With r2SCAN-D4//ωB97X-D3(BJ), we obtain for the gas-phase ion-pair formation e⁻ + TaCl2(OEt) → TaCl(OEt)⁺ + Cl⁻ + e⁻ (remark: not checked against measurements; a ground state's spin is unsure) a thermochemical threshold E_th(0 K) of 8.22 eV.

Calculations on AlH(N(CH3)3) on Cu(111) with optB88-vdW//rev-vdW-DF2 (remark: the same calculation in rev-vdW-DF2 missed its lab check; some starts fell apart, so it may be short-lived) yield a reaction energy to form it from solid aluminum and gaseous CH4, NH3 and H2 of 1.12 eV.

With r²SCAN, we obtain for an unsupported (11-20) film with a thickness of 1.76 nm, made of TaN in P-6m2 (12-atomic-layer-thick film) (remark: this method missed its lab check on elements' work functions; magnetic here, unlike the bulk, perhaps spuriously) an electron work function of 4.27 eV.

Calculations on SiI2N(C(CH3)(NCH3))(CH3)* → Me-amd* + SiI2* on Si-terminated IrSi(011) (b < a < c) (Me-amd: N,N'-dimethylacetamidinate) with optB88-vdW//rev-vdW-DF2 (remark: the same calculation in rev-vdW-DF2 missed its lab check) yield an activation energy from the adsorbed reactant of 0.60 eV.

With RPBE//rev-vdW-DF2, we obtain for I abstraction from adsorbed SiI3OC(CH3)(CHC(CH3)(O)), giving SiI2OC(CH3)(CHC(CH3)(O))* + I*, on Si-terminated NiSi2(111) (remark: a lower, chelated state may have been missed) an activation energy from the adsorbed reactant of 0.66 eV.

Calculations on interstitial Cu (Cu_i) in low quartz (SiO2) (charge-state-specific ground-state geometry) with HSE06 (remark: not checked against measurements) yield a charge-state +1 relaxation volume, Fermi level pinned to the valence band edge of 9.9 Å^3, a relaxation volume in charge state +1 with the Fermi level at the conduction band minimum of 26.7 Å^3, a sensitivity of the defect formation energy to biaxial tensile strain in the (001) plane, charge state +1, electron chemical potential at the VBM of -45 meV/%, a strain derivative of the defect formation energy for uniaxial stress along [100] (tensile strain positive), charge state +1, E_F at the VBM, minimum over defect orientations of -29 meV/% and a strain coefficient of the formation energy (tension positive) for uniaxial loading along [100] with free lateral relaxation, most positive over orientations, charge +1, Fermi level at E_V of -7 meV/%.

Calculations on the removal of one surface atom as SiF(g) on 4H-SiC(0001), with one H on each top Si atom, after adsorbing 2.0 HF per nm² (0.98 nm^2 surface supercell) with HSE06//r2SCAN+rVV10 (remark: not checked against measurements; a rebuilt layer, which a real surface needn't reach; an upper bound; on the hexagonally stacked one of this polytype's two terraces) yield a lowest-energy removal cost among the sites examined, any ligands taken off the surface of 8.58 eV.

Calculations on Si_Ni–V_Ni defect complex in NiSi in Pnma with r²SCAN (remark: this method missed its lab check on diffusion in compounds) yield an effective E_f of the defect in stoichiometric material at 300 °C of 3.51 eV.